DFT results

Within rVV10, NbPt2S3Se3 in P3m1, trigonal is found to have a bulk modulus B of 48 GPa. NaLaOsH6 in F-43m, cubic was studied in HSE06, where its bulk modulus B equals 65 GPa. TlHSe in P-1, triclinic was studied in HSE06+D3(BJ), where its bulk modulus B equals 14 GPa. Within PBEsol, BaSrAg2S2Se in Cm, monoclinic is found to have a bulk modulus B of 49 GPa. YOs2Al2B in P4/mmm was studied in PBEsol, where its bulk modulus B equals 172 GPa. Bi2S2Se in R-3m, rhombohedral was studied in rev-vdW-DF2, where its bulk modulus B equals 38 GPa. In2Al2AsSb3 in P-4m2, tetragonal was studied in LDA, where its bulk modulus B equals 56 GPa. Within HSE06, ZrZnGa2 in P4/mmm, tetragonal is found to have a bulk modulus B of 109 GPa.